Computed values

Crystal, System, Theory, Bond distance of the new C–Zr bond in the final state [Å]
β-ZrF4(-111), "ligand transfer F* + AlCl(CH3)2 → CH3* + AlFCl(CH3), which hands CH3 to a top Zr atom (originally bonded to 6 F), 1.80 nm² cell", r2SCAN+rVV10, 2.18